Simulation summary

DD-r²SCAN gives interstitial Re in diamond cubic elemental silicon in Fd-3m, cubic (lowest-energy structure taken separately for each charge) a principal value of the isotropic elastic dipole tensor, P, for q = +1 and EF = E_VBM (positive = expansive) of 1.2 eV.

hybrid DFT (HSE06) predicts that the F vacancy in calcium difluoride in Fm-3m, cubic (lowest-energy structure taken separately for each charge) (remark: not checked against measurements) has a principal value of the isotropic elastic dipole tensor, P, for q = +1 and EF = E_VBM (positive = expansive) of 0.3 eV.